DFT results

Ge6SeS5 (Cm) by HSE06 (remark: doubtful: it includes the strain energy of another functional's geometry) => energy of mixing ΔE_mix (reference states: GeSe and GeS, both in space group R-3m) 0.612 meV per atom